beta-SiC, zirconium replacing silicon, uncharged by r2SCAN meta-GGA => separation between the zirconium atom and each of its 4 nearest carbon atoms 2.11 angstrom, stretching force constant between zirconium and each of its 4 nearest carbon atoms 13.9 eV/Å²